DFT results

The band of the rock of CH3 bonded to C (mixed with the skeletal bend at N bonded to two C and Hf; Hf-N stretch of N bonded to two C and Hf; the 6th highest in wavenumber of 7 such; one mode per cell) at the reacting site after the step O-H* + Hf(NEt2)4 → O-Hf(NEt2)3* + HNEt2 on Q³ α-cristobalite SiO$_{2}$(101) surface (4.9 SiOH nm⁻²) (1.6 nm² cell) was studied in DFT-PBEsol (remark: not checked against measurements; the product may have lower forms), where its IR intensity per cell with the field normal to the surface equals 3.8 km/mol.